DFT results

Within DFT-PBEsol, Mn2PBr (Cm) (uniaxial [100] strain of +2%) is found to have a density of states N(E) averaged over approximately EF ± 0.4 eV of 0.398 states/eV per atom and a max. atomic spin moment ms of 3.695 Bohr magnetons. Ru7Si4 (P-6m2) was studied in DFT-PBE, where its density of states N(E) averaged over approximately EF ± 0.4 eV equals 0.987 states/eV per atom. Within WC, LaRu4P12 (Im-3) is found to have a density of states N(E) averaged over approximately EF ± 0.4 eV of 0.215 states/eV per atom. FeZn13 (C2/m) (+1.6% biaxial strain in the (001) plane, other dimensions held) was studied in DFT-r2SCAN, where its density of states N(E) averaged over approximately EF ± 0.4 eV equals 0.269 states/eV per atom.